{"compound": "Na6Li5Cu3SnTe9 (100) surface", "space_group": "C2221", "method": "r²SCAN", "surface energy per unit area [J m⁻²]": 0.22}
{"compound": "In2S", "space_group": "P63/mmc", "system": "(0001) surface", "method": "r2SCAN+rVV10", "surface energy per unit area [J m⁻²]": 0.27}
{"compound": "Ca4MgPdSi2", "space_group": "I4/mcm", "system": "(211) surface", "method": "r²SCAN", "surface energy per unit area [J m⁻²]": 0.76}
{"compound": "MnNb3Se8 (01-15) surface", "space_group": "R3m", "method": "r2SCAN+rVV10", "remark": "may be polar", "surface energy per unit area [J m⁻²]": 0.50}
{"compound": "VMn3Co8Si4", "space_group": "Pm-3m", "system": "(110) surface", "method": "r²SCAN", "surface energy per unit area [J m⁻²]": 2.45}
{"compound": "orthorhombic BaCu2S2 (210) surface", "method": "r²SCAN", "surface energy per unit area [J m⁻²]": 0.52}
{"compound": "V8WGe (110) surface", "space_group": "I41/a", "method": "r²SCAN", "surface energy per unit area [J m⁻²]": 2.63}
{"compound": "AgAuSe2 (104) surface", "space_group": "P42/mmc", "method": "r²SCAN", "surface energy per unit area [J m⁻²]": 0.28}
{"compound": "Mn4Rh3Pt (110) surface", "space_group": "P4/mmm", "method": "r²SCAN", "surface energy per unit area [J m⁻²]": 2.15}
{"compound": "LiPt2Al (112) surface", "space_group": "P4/mmm", "method": "r²SCAN", "surface energy per unit area [J m⁻²]": 1.71}
{"compound": "ZnZrN2 (101) surface", "space_group": "I41/amd", "method": "r²SCAN", "surface energy per unit area [J m⁻²]": 1.18}
{"compound": "Rb3Na2SiP3 (010) surface", "space_group": "Ibam", "method": "r²SCAN", "surface energy per unit area [J m⁻²]": 0.15}
{"compound": "Ca6La4Fe4Nb4As3PN12S2", "space_group": "Amm2", "system": "(001) surface, no spin", "method": "GGA-PBEsol", "surface energy per unit area [J m⁻²]": 0.64}
{"compound": "Y2BiSe (10-12) surface", "space_group": "P63/mmc", "method": "r²SCAN", "surface energy per unit area [J m⁻²]": 0.78}
{"compound": "ordered K2Hg0.5Cd0.5As0.5P0.5 (11-20) surface", "space_group": "R3m", "method": "r²SCAN", "surface energy per unit area [J m⁻²]": 0.28}
{"compound": "MgNi2Pd5 (001) surface", "space_group": "P4/mmm", "method": "r²SCAN", "surface energy per unit area [J m⁻²]": 1.52}
{"compound": "W3MnSi8 (100) surface", "space_group": "P4/mmm", "method": "r²SCAN", "surface energy per unit area [J m⁻²]": 2.04}
{"compound": "La2Re3O9 (0001) surface", "space_group": "P-3c1", "method": "r²SCAN", "remark": "may be polar", "surface energy per unit area [J m⁻²]": 1.32}
{"compound": "GeTc2O6 (110) surface", "space_group": "Pbcn", "method": "r²SCAN", "surface energy per unit area [J m⁻²]": 1.62}
{"compound": "BeCrN2 (10-14) surface", "space_group": "R3m", "system": "spin-paired calculation", "method": "r²SCAN", "remark": "may be polar", "surface energy per unit area [J m⁻²]": 2.54}
{"compound": "CaHgSn", "space_group": "Pnma", "system": "(101) surface", "method": "r2SCAN+rVV10", "surface energy per unit area [J m⁻²]": 0.70}
{"compound": "Ba4Bi2O9 (21-1) surface", "space_group": "P21/c", "method": "r²SCAN", "surface energy per unit area [J m⁻²]": 0.78}
{"compound": "MnFeF5 (110) surface", "space_group": "C2/c", "method": "r2SCAN+U", "surface energy per unit area [J m⁻²]": 0.53}
{"compound": "V2SiO4", "space_group": "Fd-3m", "system": "(100) surface", "method": "r²SCAN", "surface energy per unit area [J m⁻²]": 1.76}
{"compound": "InGe2As", "space_group": "I-42d", "system": "(116) surface", "method": "r2SCAN+rVV10", "surface energy per unit area [J m⁻²]": 0.73}
{"compound": "Lu3RhO6 (111) surface", "space_group": "P21/c", "method": "r2SCAN+rVV10", "remark": "may be polar", "surface energy per unit area [J m⁻²]": 2.04}
{"compound": "Na6Cd2O2(O2)3", "space_group": "R3m", "system": "(10-11) surface", "method": "r²SCAN", "surface energy per unit area [J m⁻²]": 0.69}
{"compound": "Fr4SrCdPo4 (010) surface", "space_group": "I222", "method": "r2SCAN+rVV10", "surface energy per unit area [J m⁻²]": 0.17}
{"compound": "MgVMo3N6 (2-1-13) surface", "space_group": "P-31m", "method": "r²SCAN", "surface energy per unit area [J m⁻²]": 2.12}
{"compound": "NaCo3Ru4O12 (110) surface", "space_group": "Im-3", "method": "r²SCAN", "surface energy per unit area [J m⁻²]": 1.53}
{"compound": "NaHF2", "space_group": "R-3m", "system": "(01-12) surface", "method": "r²SCAN", "surface energy per unit area [J m⁻²]": 0.22}
{"compound": "LaNdMn2As2Te2 (10-14) surface", "space_group": "P3m1", "method": "r2SCAN+rVV10", "remark": "may be polar", "surface energy per unit area [J m⁻²]": 0.61}